Simulation summary

crystal, case, functional, remark, E_surf (mean of both faces) [J m⁻²], energy with respect to the bulk monoclinic (P21/c) phase [meV per cation], abs. face-to-face vacuum-level offset [eV]
"free-standing HfO2 slab (parent phase: monoclinic P21/c, orientation: (110), cation layers: 16)", zero adsorbate coverage, LDA on r2SCAN+rVV10 geometries, not checked against measurements, 1.72, 254.1, 0.00